Compound & Symmetry & Case & Functional & Remark & Result \\
\hline
InGaZnO4 & P2/m & W on In's site next to a vacancy of Zn, Ga and Zn ordered in rows, charge +2, spin 1/2, on the In site with 6 O at a mean 2.19 Å, about C1 symmetry, nucleus: Ga with 5 O at 1.87 to 2.18 Å, 1.87 Å from the atom with the most spin & DD-PBE0 on HSE06 geometries & not fully relaxed & ⁶⁹Ga quadrupole coupling constant -12.0 MHz; spin density integrated over the atom's Voronoi cell -0.011 electrons \\
Q³ α-cristobalite SiO$_2$(101) surface (4.9 SiOH nm⁻²) & - & band of the O-H stretch of weakly hydrogen-bonded OH bonded to Si (the higher in wavenumber of 2 such; 4 modes per cell) at the reacting site after the step O-H* + MoOCl4 → O-MoOCl3* + HCl, A$_{cell}$ = 1.6 nm² & rev-vdW-DF2 & such values missed their lab check in r2SCAN+rVV10; the product may have lower forms & harmonic band position averaged over modes with intensities as weights 3615 cm-1 \\